| Formula | Space group | System | Theory | Remark | Strain normal to the (0001) plane [%] |
|---|---|---|---|---|---|
| Ga4Se3S | P3m1 | -2% biaxial strain in the (0001) plane | PBE+D3(BJ) | - | 1.242 |
| Ni2Ge (dinickel germanide) | P6_3/mmc | +2% biaxial strain in the (0001) plane | DFT-PBE | - | -1.273 |
| TaW3S7Se | P3m1 | -3% biaxial strain in the (0001) plane | PBE+D3(BJ) | - | 0.926 |
| Fe3CdSn | R3m | +0.75% biaxial strain in the (0001) plane | DFT-PBE | - | -0.364 |
| Na3Fe3NiO8 | R-3m | +0.8% biaxial strain in the (0001) plane | DFT-PBEsol | doubtful | -0.574 |
| MoSeTe | P-3m1 | +1.2% biaxial strain in the (0001) plane | rev-vdW-DF2 | - | -0.594 |
| PtCoOSe | R3m | -0.8% biaxial strain in the (0001) plane | DFT-PBEsol | - | 0.426 |
| TaNbMo2Co12 | P-6m2 | +1% biaxial strain in the (0001) plane | DFT-PBE | - | -0.623 |
| ordered WSe0.75Te1.25 | P3m1 | +1.6% biaxial strain in the (0001) plane | rev-vdW-DF2 | - | -0.746 |
| Ge2Si9C | P3m1 | +1.6% biaxial strain in the (0001) plane | DFT-PBEsol | - | -0.570 |
| HgPbO3 | R32 | +2% biaxial strain in the (0001) plane | DFT (r2SCAN) | - | -2.284 |
| Sn2Si4C5Ge | P3m1 | -1.5% biaxial strain in the (0001) plane | DFT-PBE | - | 1.325 |
| hexagonal GdH3O3 | - | -1% biaxial strain in the (0001) plane | DFT-PBE | - | 0.719 |
| NaTaN2 | R-3m | +1.5% biaxial strain in the (0001) plane | DFT-PBEsol | - | -0.582 |
| CaCuAlSb2 | P3m1 | +0.75% biaxial strain in the (0001) plane | DFT-PBEsol | - | -0.674 |
| HfZrTiN3 | P3m1 | +3% biaxial strain in the (0001) plane | DFT-PBEsol | - | -2.411 |